r²SCAN+rVV10 run on one Ne atom on free-standing monolayer 1H-WSe2 with two Se vacancies, one in each face and as close as they can be, at the equilibrium physisorption geometry finished: guest–midplane distance = 3.71 Å, lateral distance from the defect center = 0.05 Å, net Bader charge of neon = -0.02 e, minimum guest-to-sheet neon–tungsten distance r_min = 4.03 Å, minimum guest-to-sheet neon–selenium distance r_min = 3.73 Å, maximum displacement d_max of any atom in the sheet = 0.00 Å